compound, symmetry, system, theory, result, measured
GaInAl₂O₆, P6̄m2, -, SevenNet-0+D3(BJ) (machine-learned potential), volume 11 Å3/atom, -
KBBF (Be₂KBO₃F₂), -, -, DFT-PBE, cell length a 4.459 angstrom; c lattice constant 19.49 angstrom; density 2.285 g/cm^3; mean distance to the closest neighbouring atom 1.612 angstrom; minimum first-shell distance around Be 1.545 angstrom; maximum distance from Be to its first-shell neighbors 1.647 angstrom, "a = 4.427, c = 18.744 Å, density = 2.4 g/cm³ (single crystal)"
Ga₃N₂P, P3m1, -, DFT-r2SCAN, volume 14 Å3/atom, -
NbTaP₂, Imm2, -1.6% (001) biaxial strain, SevenNet-l3i5 (machine-learned potential), minimum optical phonon frequency ω_min at the Γ point (imaginary modes negative) 130.5 cm^-1, -